Formula; Space group; System; Method; Result; observed
alpha-quartz SiO2; -; -; PBE; calculated band gap 5.87 eV; band gap = 8.9 eV (hexagonal, direct)
ZnSn3O4; P4mm; at 3 GPa; PBE+D3(BJ); average volume per atom 15.7 Å^3/atom; -